Formula & Symmetry & System & Theory & Volume per atom [Å³ per atom] \\
\hline
rhombohedral IrPt$_3$Rh$_4$ & R$\bar{3}$m & at 3 GPa & r²SCAN & 14.2 \\
SrRuP & P4/nmm & -1.6% biaxial strain in the (001) plane & r²SCAN & 24.0 \\
hexagonal MgScZn & P$\bar{6}$2m & - & PBEsol & 19.3 \\
rhombohedral BaCaS$_2$ & R$\bar{3}$m & ε$_{biax}$ = +1.6% in the (0001) plane & LAK & 29.0 \\